At the r2SCAN+rVV10 level, trigonal GeSi10C (P3m1) (+1.5% (11-20) biaxial strain) shows an energy relative to the unstrained cell of 5.491 meV/atom and a mean in-plane stress, positive in tension of 3.185 GPa.
According to PET-OMAD-S (machine-learned potential), MgHgS2 (P3m1) (+2.25% uniaxial strain along [1-100], other dimensions held) has an energy relative to the unstrained cell of 3.003 meV/atom and a uniaxial stress, positive in tension of 1.766 GPa.
At the r²SCAN level, hexagonal GeSi3 (P-6m2) (-3% (0001) biaxial strain) shows an energy relative to the unstrained cell of 28.71 meV/atom and a mean in-plane stress, positive in tension of -7.714 GPa.
At the PET-OMat-S (machine-learned potential) level, SnPbGe2Si8 (P1) (-1.2% biaxial strain in the (010) plane) shows an energy relative to the unstrained cell of 3.121 meV/atom and a mean in-plane stress, positive in tension of -1.755 GPa.
At the PET-OMat-S (machine-learned potential) level, tetragonal B2NP (P-4m2) (+2.4% (001) biaxial strain) shows an energy relative to the unstrained cell of 15.36 meV/atom and a mean in-plane stress, positive in tension of 11.39 GPa.
At the PBEsol level, Ba3CaSe4 (P4/mmm) (-1.5% uniaxial strain along [110]) shows an energy relative to the unstrained cell of 2.297 meV/atom and a uniaxial stress, positive in tension of -1.533 GPa.
According to rigid-ion Morse (force field), delafossite ScCuO2 (R-3m) (+1% (11-20) biaxial strain) has an energy relative to the unstrained cell of 3.105 meV/atom and a mean in-plane stress, positive in tension of 3.828 GPa.
According to r²SCAN, tetragonal AgCuIn2Te4 (I-42m) (+2% (001) biaxial strain) has an energy relative to the unstrained cell of 3.842 meV/atom and a mean in-plane stress, positive in tension of 0.940 GPa.
At the CHGNet 0.3.0 (machine-learned potential) level, rhombohedral In5Ga2Sb3As4 (R3m) (uniaxial [0001] strain of -1.2%) shows an energy relative to the unstrained cell of 0.264 meV/atom and a uniaxial stress, positive in tension of -0.212 GPa.
According to CHGNet 0.3.0 (machine-learned potential), orthorhombic Hf3ZrTi2Au3Cu3 (Cmm2) (+2.4% uniaxial deformation along [001], cell otherwise fixed) has an energy relative to the unstrained cell of 4.939 meV/atom and a uniaxial stress, positive in tension of 3.629 GPa.
At the r²SCAN level, In3Al2P3Sb2 (R3m) (+1.5% shear strain between [11-20] and [0001]) shows an energy relative to the unstrained cell of 0.517 meV/atom and a shear stress of 0.409 GPa.
At the SOGGA level, orthorhombic Sc3GaN4 (Cmmm) (under biaxial strain of -1.5% in the (010) plane, other dimensions fixed) shows an energy relative to the unstrained cell of 8.758 meV/atom and a mean in-plane stress, positive in tension of -8.766 GPa.